Computed values

Cu5PO4Te (P4/nmm) by r²SCAN+D4 (remark: without LO-TO splitting) → highest phonon wavenumber at q = 0 (without LO–TO splitting) 1021 cm⁻¹
Mo4N3 (I4/mmm) by SevenNet-0 (machine-learned potential) (remark: without LO-TO splitting) → highest phonon wavenumber at q = 0 (without LO–TO splitting) 547 cm⁻¹